DFT results

Crystal	Case	Functional	Remark	Thermochemical threshold energy at 0 K [eV]
process e⁻ + SnH₃(SiH₃) → SnH₃⁻ + SiH₃ (DEA, gas phase)	-	B2GP-PLYP-D3(BJ)//ωB97X-D3(BJ)	not checked against measurements	1.04
gas-phase dissociative ionization e⁻ + Si(SiMe3)F2 → SiF2 + SiMe3⁺ + 2 e⁻	-	CCSD(T)//ωB97X-D3(BJ)	not checked against measurements	7.61
gas-phase electron-impact dissociative ionization Mo(OH) + e⁻ → Mo⁺ + OH + 2e⁻	-	CCSD(T)//ωB97X-D3(BJ)	not checked against measurements	10.66
dissociative (e,2e) reaction of gas-phase PCl₂Br leading to neutral PCl₂ and the Br⁺ ion	-	CCSD(T)//ωB97X-D3(BJ)	not checked against measurements	14.23
gas-phase dissociative ionization e⁻ + IrMeF3 → IrF3 + CH3⁺ + 2 e⁻	-	r2SCAN-D4//ωB97X-D3(BJ)	not checked against measurements; a ground state's spin is unsure	12.46
dissociative (e,2e) reaction of gas-phase SiH₂(NCO) leading to neutral SiH(NCO) and the H⁺ ion	-	r2SCAN-D4//ωB97X-D3(BJ)	not checked against measurements	16.37
gas-phase ion-pair formation e⁻ + n-C5H12 → nPr⁺ (rearranged) + C2H5⁻ + e⁻	parent molecule: pentane	CCSD(T)//ωB97X-D3(BJ)	not checked against measurements	11.23
gas-phase dissociative ionization e⁻ + MgH(NHMe) → Mg(NHMe)⁺ + H + 2 e⁻	-	ωB97M-V//ωB97X-D3(BJ)	not checked against measurements	10.00
dissociative (e,2e) reaction of gas-phase AlH₂(CF₃) leading to atomic H and rearranged AlH(CF₃)⁺	-	B2GP-PLYP-D3(BJ)//ωB97X-D3(BJ)	not checked against measurements	9.58
dissociative (e,2e) ionization of gas-phase Co(CO)₂(NO)(OH₂) to CO⁺ and neutral Co(CO)(NO)(OH₂)	-	B2GP-PLYP-D3(BJ)//ωB97X-D3(BJ)	not checked against measurements	15.55
gas-phase dissociative electron attachment e⁻ + GeMe3(OAc) → GeMe3⁻ + OAc	-	r2SCAN-D4//ωB97X-D3(BJ)	not checked against measurements	2.91
dissociative (e,2e) reaction of gas-phase MoSF₄ leading to neutral MoF₄ and the S⁺ ion	-	r2SCAN-D4//ωB97X-D3(BJ)	not checked against measurements	14.62
gas-phase dissociative ionization e⁻ + SiH2Et2 → SiH2Et + C2H5⁺ + 2 e⁻	-	ωB97M-V//ωB97X-D3(BJ)	not checked against measurements	11.68
gas-phase ion-pair formation e⁻ + chd → C6H7⁺ (SMILES [CH]1C=CC=CC1) + H⁻ + e⁻	parent molecule: 1,3-cyclohexadiene	CCSD(T)//ωB97X-D3(BJ)	not checked against measurements	9.29
dissociative electron attachment to gas-phase C₂F₅ yielding F⁻ and CF₃CF	parent molecule: pentafluoroethyl radical	PBE0-D3(BJ)//ωB97X-D3(BJ)	not checked against measurements	1.79
gas-phase ion-pair formation e⁻ + TiF4(py) → TiF4⁻ + pyridine⁺ + e⁻	py: pyridine	ωB97M-V//ωB97X-D3(BJ)	not checked against measurements	8.20